DFT results

r²SCAN+rVV10 run on ScAlCO(01-12) [R-3m]/RuSi(100) [P2_13] interface finished: interface separation energy = 1.65 J m-2, minimum interfacial distance = 1.77 Å, interface dipole potential = -1.16 eV
r²SCAN+rVV10 run on CuAl(001) [C2/m]/Au(111) [Fm-3m] interface, coincidence cell 4 finished: interface separation energy = 2.77 J m-2, minimum interfacial distance = 2.54 Å, contact potential difference Φ(CuAl) − Φ(Au) = -0.827 eV